Simulation summary

1. Ti2GaC MAX phase (space group P63/mmc), (11-20) surface, 4.6 Å film: AM05 vacuum work function 3.24 eV
2. K₃TiTa₂O₉ (space group P3̄m1), neutral Ti_Ta, 30-site supercell, all Δμ = 0 relative to the elemental phases: r²SCAN+D3(BJ) ΔEf 2.43 eV
3. Ag2CdSiSe2Te2 (space group C2): r²SCAN+SOC (remark: doubtful: it includes the strain energy of another functional's geometry) E_f -0.32 eV atom⁻¹
4. K₂RuF₂Cl₄ (space group C2/m), Ca_K, 1 in every 8 substituted: HSE06 computed energy gap between occupied and unoccupied states 0.295 eV, net magnetic moment of the simulation cell (spin only) 7 μ_B, largest atomic spin magnetic moment 1.359 μ_B
5. MoRh₂Cu (space group I4/mmm), neutral V_Mo, simulation box of 32 atoms: r2SCAN N(E) within ~0.4 eV of EF 0.719 states/eV per atom
6. W2Ag2CuAl3 (space group P4mm), Ti substituting for W (next to 4 Ag, 4 Al and 4 Cu), 1 in 8: r2SCAN substitution energy E_sub -1.55 eV
7. La₂YSnN (space group P2/m), Zr_Y, 1 in every 6 substituted: r2SCAN N(E) within ~0.4 eV of EF 0.716 states/eV per atom
8. AgIn₂Te₃I (space group Cm), (010) surface plane, 6.7 Å slab: PBEsol mean nearest-neighbour distance 2.710 angstrom, z_max − z_min of the slab's atomic positions 5.240 angstrom, minimum nearest-neighbour distance 2.596 angstrom
9. Cs₃GeF₇ (space group P4/mbm), Ga_Ge, 1 in every 4 substituted: r2SCAN a-axis lattice constant 8.342 angstrom, lattice constant c 6.254 angstrom, average distance from the dopant site to its 6 nearest neighbors 1.903 angstrom, change in cell volume per atom -0.285 %
10. Sc2Pd2Pb (space group P4/mbm), In substituting for Pb, 1 in 6: r2SCAN a-axis lattice constant 7.629 angstrom, lattice constant c 3.335 angstrom, average distance from the dopant site to its 14 nearest neighbors 3.187 angstrom, change in cell volume per atom -0.488 %
11. Zr₂Sn₂S₇Se (space group Pm), neutral V_S (site 5 of 5), 24-site supercell, all Δμ = 0 relative to the elemental phases: rVV10 ΔEf 1.12 eV
12. FeAg₃C₆N₆ (space group P3̄1m), B_C, 1 in every 12 substituted: r2SCAN N(E) within ~0.4 eV of EF 0.161 states/eV per atom, spin polarization near EF -33.33 %, net magnetic moment of the simulation cell (spin only) 1 μ_B, largest atomic spin magnetic moment 0.817 μ_B